First-principles data

Calculations on a cobalt dopant on a ruthenium site (site 2 of 2) in Ru$_2$Si [Pnma, No. 62] (1/16 substitution) with PBEsol yield a lattice constant a of 5.250 Å, a lattice constant b of 3.961 Å, a lattice constant c of 7.346 Å, a mean distance from the doped site to its 13 nearest neighbours of 2.639 Å and a change in volume per atom of -0.977 %.
Calculations on a platinum dopant on a silver site (next to 3 La and 6 Mg) in MgLaAg [P31m, No. 157] (1/9 substitution) with r2SCAN yield a lattice constant a of 7.878 Å, a lattice constant c of 4.346 Å, a mean distance from the doped site to its 9 nearest neighbours of 2.922 Å and a change in volume per atom of -1.120 %.
With rVV10, we obtain for a neutral bismuth monovacancy (site 2 of 4) in Bi$_4$Sb$_2$Se$_3$Te$_6$ [P3m1, No. 156] (periodic cell with 45 atoms) (remark: doubtful: the moment doesn't fit the electron count, so bands are partly filled on this k-mesh) a net spin moment of the cell of 1.358 μB and a largest spin moment on one atom of 0.238 μB.
With r2SCAN, we obtain for a neutral arsenic monovacancy in Ba$_2$Mn$_2$As$_2$O [C2/m, No. 12] (periodic cell with 28 atoms) (remark: doubtful: the moment doesn't fit the electron count, so bands are partly filled on this k-mesh) a theoretical widest gap near the Fermi level of 0.306 eV and a theoretical gap between filled and empty levels of 0.000 eV.
With PBEsol, we obtain for a germanium dopant on a gallium site in NbPt$_9$Ga$_2$ [P4/mmm, No. 123] (1/4 substitution) a density of states within about 0.4 eV of the Fermi level of 0.413 states/eV per atom.
With MACE-MPA-0 (machine-learned potential), we obtain for a neutral indium-on-silver antisite (site 2 of 2) in Sr$_5$Ag$_2$In [Fmmm, No. 69] (32-atom supercell, referenced to the pure elements) (remark: doubtful: a label or description may not fit the structure that was computed) a defect formation energy of -0.09 eV.
Calculations on an oxygen dopant on a nitrogen site in ordered Ti$_2$Sn$_{0.5}$Si$_{0.5}$N [P$\bar{6}$m2, No. 187] (1/8 substitution) with PBEsol yield a density of states within about 0.4 eV of the Fermi level of 0.579 states/eV per atom.
Calculations on AgCu19 [P-1] with HSEsol yield a density of states within about 0.4 eV of the Fermi level of 0.222 states/eV per atom.
Calculations on ScAl$_2$Si$_2$(11$\bar{2}$0) surface [P$\bar{3}$m1, No. 164] (10.3 Å thick film) with PBEsol yield a surface energy of 1.21 J/m².
Calculations on Mg$_2$Pd$_4$Pt$_2$B [I4/mmm, No. 139] with optB86b-vdW (remark: doubtful: it includes the strain energy of another functional's geometry) yield an energy of formation of -0.63 eV per atom.
With PBEsol, we obtain for KSnH(010) surface [P2$_1$/m, No. 11] (6.9 Å thick film) an ionization potential of 2.82 eV.
Calculations on ordered In$_{0.6}$Al$_{0.4}$As$_{0.2}$Sb$_{0.8}$(100) surface [C2, No. 5] (9.9 Å thick film) with PBEsol yield a theoretical band gap of 0.98 eV.
Calculations on a palladium atom occupying a gold lattice site (Pd_Au) in MgAuCu2 [I4/mmm, tetragonal] (20% Pd-doped) with r2SCAN+SOC yield a density of states within about 0.4 eV of the Fermi level of 0.291 states/eV per atom.
With r2SCAN, we obtain for a manganese dopant on a titanium site in TiPdSi [Pnma, No. 62] (dopant: Mn, 25%) (remark: doubtful: the moment doesn't fit the electron count, so bands are partly filled on this k-mesh) a net spin moment of the cell of 3.517 μB and a largest spin moment on one atom of 3.913 μB.
Calculations on the (100) surface plane of triiron aluminide (Fe$_3$Al) [I4/mmm, No. 139] (10.0 Å thick film) with SevenNet-0 (machine-learned potential) yield a surface energy of 1.80 J/m².
Calculations on a 2D sheet of YFBr$_2$ [Immm, No. 71] (number of layers: 4) with r2SCAN yield an ionization potential of 7.79 eV.